First-principles data

crystal & space group & functional & result \\
\hline
Rb2PtBrCl3 & Amm2 & r2SCAN+rVV10 & Pt–Cl nearest-neighbor distance 2.31 angstrom; Pt–Br nearest-neighbor distance 2.44 angstrom; Rb–Cl nearest-neighbor distance 3.31 angstrom \\
tetragonal Bi2ScO4Cl & P4/mmm & r2SCAN meta-GGA & Bi–O nearest-neighbor distance 2.20 angstrom; Sc–O nearest-neighbor distance 2.27 angstrom; Bi–Cl nearest-neighbor distance 3.35 angstrom \\